PBE0-D3(BJ)//ωB97X-D3(BJ) predicts that the gas-phase dissociative ionization e⁻ + Ti(iPr)(OMe)3 → Ti(OMe)3⁺ + iPr + 2 e⁻ (remark: not checked against measurements) has a thermochemical threshold energy at 0 K of 8.63 eV.
harmonic transition-state theory on RPBE//rev-vdW-DF2 predicts that the surface step Rh(CH2CHCH2)2* + O* → Rh(CH2CHCH2)* + CH2CH(CH2)O* on the (211) face of rhodium (remark: the path may rise further; a much lower path may exist; only an estimate, as no saddle converged) has a log10 of the forward rate constant in s⁻¹ (200 °C, per site at unit coverages) of -15.9, a log10 of the forward rate constant in s⁻¹ (300 °C, per site at unit coverages) of -10.9, a log10 of the forward rate constant in s⁻¹ (400 °C, per site at unit coverages) of -7.3 and a log10 of the backward rate constant in s⁻¹ (300 °C, per site at unit coverages) of -2.3.
rev-vdW-DF2 gives CH3CH2CH3(ads) on TiSi(210) (Si-term., b < c < a) (remark: this method missed its lab check on binding energies) a harmonic free energy of adsorption at 10 Pa (200 °C) of 0.68 eV, a harmonic free energy of adsorption at 10 Pa (300 °C) of 0.90 eV and a harmonic free energy of adsorption at 10 Pa (400 °C) of 1.12 eV.
r²SCAN on HSE06 geometries gives substitutional phosphorus on the oxygen site in magnesium oxide (MgO) (charge +2, spin 1/2, about C2 symmetry, nucleus: O with 6 Mg at 2.07 to 2.14 Å, 3.24 Å from the atom with the most spin, mean of 2 alike) (remark: this charge is never the stable one; in a test radical the isotropic part was over 25% off the all-electron value) an isotropic ¹⁷O hyperfine coupling a of -4.85 MHz and an axial ¹⁷O hyperfine coupling b (A∥ = a + 2b) of -2.73 MHz.
RPBE//rev-vdW-DF2 predicts that W(CH3)2 adsorbed on W(110) (remark: the same calculation in rev-vdW-DF2 missed its lab check) has a formation energy (against W(s), CH4(g) and H2(g)) of 1.64 eV.
r²SCAN on r²SCAN+rVV10 geometries predicts that one He atom in amorphous Ga2O3 (at one cell's bottleneck, in a ring of 4 Ga and 4 O atoms, centred 1.83 Å from the nearest atom of the undisturbed glass, closest contact He to O 2.00 Å) (remark: not checked against measurements; a learned potential made the glass) has a barrier to permeation (highest point of the easiest path through the glass, relative to the free gas) of 1.42 eV and a barrier to diffusion (highest point of the easiest path through the glass, relative to the lowest site) of 1.13 eV.
ωB97M-V//ωB97X-D3(BJ) predicts that the gas-phase dissociative electron attachment e⁻ + AsH(tBu) → AsH⁻ + tBu (remark: not checked against measurements) has a thermochemical threshold energy at 0 K of 1.17 eV.
rev-vdW-DF2 gives SiH3N(C(CH3)(NCH3))(CH3) adsorbed on Si-terminated CoSi2(111) a zero-point energy change on adsorption of 0.05 eV, a net Bader charge on the adsorbate of -0.11 e, a work function change on adsorption (one adsorbate per 1.12 nm²) of -1.53 eV and a highest harmonic wavenumber of the adsorbate of 3064 cm-1.